reaction Rh(cod)* → Rh* + cod* on Rh(211), cod: 1,5-cyclooctadiene | RPBE//rev-vdW-DF2 (remark: this method puts whole depositions too far uphill) | reaction energy (each species adsorbed separately): 0.27 eV
reaction TaO(NH<sub>2</sub>)<sub>3</sub>(g) + e⁻ → Ta(NH<sub>2</sub>)<sub>3</sub>⁻(g) + O(g) | ωB97M-V//ωB97X-D3(BJ) (remark: not checked against measurements) | thermochemical threshold energy at 0 K: 8.40 eV